NpTc2 (I41/amd) by DFT (r2SCAN) → density 13.24 g/cm³, energy above competing phases 12 meV/atom, cohesive energy 5.69 eV/atom, states at Fermi level 1.31 per eV per atom
scheelite HfGeO4 by G₀W₀@r2SCAN → least direct gap by G0W0 from r2SCAN 6.91 eV, excess of the least direct gap over the band gap by G0W0 from r2SCAN 0.10 eV
Na2SrAl4Si4O16 (Iba2) by DFT (r2SCAN) → energy of formation -3.12 eV per atom
BiSbTeSe2 (R3m) by r2SCAN+D4 → volume 30.2 Å³ per atom